Calculated properties

compound & system & functional & remark & nuclear quadrupole coupling constant C_Q of ¹⁷O [MHz] \\
\hline
amorphous Ga-Zn oxide (Ga:Zn = 5:1) & O atom (bonded to 3 Ga at 1.85 to 2.06 Å), defect-free, quenched sample 4 & LAK on r2SCAN geometries & such values missed their lab check; a learned potential made the glass & 5.00 \\